According to RPA@r2SCAN, HgSiS (space group P3m1) has a ΔH<sub>f</sub> of -0.11 eV atom⁻¹.

At the r2SCAN+D3(BJ) level, P<sub>3</sub>Se<sub>3</sub>O<sub>2</sub> (space group I4/mmm) shows a ΔH<sub>f</sub> of -0.07 eV atom⁻¹.